DFT results

[HSE06] InP, pair made of the phosphorus vacancy and nitrogen at the phosphorus position (V_P–N_P), charge 0, spin 1/2, about C1 symmetry, nucleus: In with 4 P at 2.56 to 2.57 Å, 4.27 Å from the atom with the most spin (remark: this charge is never the stable one; the isotropic part lacks core polarization): smallest-magnitude principal value of the ¹¹⁵In hyperfine tensor = 95.7 MHz, principal ¹¹⁵In hyperfine coupling constant of intermediate magnitude = 97.6 MHz, ¹¹⁵In HFC tensor principal value of greatest magnitude = 112 MHz
[HSE06] bixbyite In2O3 (space group #206), pair made of a fluorine interstitial defect and molybdenum at the indium position (F_i–Mo_In), charge +1, spin 1/2, on the In site with 6 O at a mean 2.19 Å, about C1 symmetry, nucleus: In with 6 O at 2.11 to 2.27 Å, 3.39 Å from the atom with the most spin (remark: the isotropic part lacks core polarization): smallest-magnitude principal value of the ¹¹⁵In hyperfine tensor = 103 MHz, principal ¹¹⁵In hyperfine coupling constant of intermediate magnitude = 104 MHz, ¹¹⁵In HFC tensor principal value of greatest magnitude = 114 MHz
[HSE06] tetragonal rutile SnO2, pair made of nitrogen at the oxygen position and indium at the tin position (N_O–In_Sn), charge +3, spin 1/2, about C1 symmetry, nucleus: In with 4 O at 1.97 to 2.23 Å and 1 N at 2.29 Å, part of the defect, 2.29 Å from the atom with the most spin (remark: the isotropic part lacks core polarization): smallest-magnitude principal value of the ¹¹⁵In hyperfine tensor = 34.0 MHz, principal ¹¹⁵In hyperfine coupling constant of intermediate magnitude = 34.7 MHz, ¹¹⁵In HFC tensor principal value of greatest magnitude = 93.3 MHz
[HSE06] InGaZnO4 (space group #10), pair made of tungsten at the indium position and nitrogen at the oxygen position (W_In–N_O), Ga and Zn ordered in rows, charge +1, spin 1/2, on the In site with 6 O at a mean 2.19 Å and the O site with 1 Ga and 3 In at a mean 2.15 Å, about Cs symmetry, nucleus: In with 6 O at 2.15 to 2.23 Å, 3.32 Å from the atom with the most spin, mean of 2 alike (remark: sensitive to the k-mesh; the isotropic part lacks core polarization): smallest-magnitude principal value of the ¹¹⁵In hyperfine tensor = 520 MHz, principal ¹¹⁵In hyperfine coupling constant of intermediate magnitude = 522 MHz, ¹¹⁵In HFC tensor principal value of greatest magnitude = 540 MHz
[HSE06] beta-Ga2O3 (space group C2/m), In on Ga's site next to interstitial O, charge -1, spin 1/2, on the Ga site with 6 O at a mean 2.00 Å, about C1 symmetry, nucleus: In with 7 O at 2.10 to 2.29 Å, part of the defect, 2.29 Å from the atom with the most spin (remark: this charge is never the stable one; the isotropic part lacks core polarization): smallest-magnitude principal value of the ¹¹⁵In hyperfine tensor = -155 MHz, principal ¹¹⁵In hyperfine coupling constant of intermediate magnitude = -160 MHz, ¹¹⁵In HFC tensor principal value of greatest magnitude = -171 MHz